- KLiTaNbO<sub>6</sub> [No. 146]: DFT-PBE computed smallest direct gap 2.682 eV